compound & system & functional & remark & Zr IAO charge (ground state) [e] \\
\hline
orthorhombic Hf0.5Zr0.5O2(100) on amorphous SiO2 & Zr atom (bonded to 1 H at 2.04 Å and 6 O at 2.05 to 2.28 Å; bonded to the added H; 1.4 Å into the orthorhombic Hf0.5Zr0.5O2 from the interface) at an O vacancy with added 2 H (charge 0; 0.3 Å into the amorphous SiO2 from the interface) in a stack & hybrid DFT (HSE06) & one small model of the interface; the alloy is an ordered stand-in; atoms move off their sites & 1.61 \\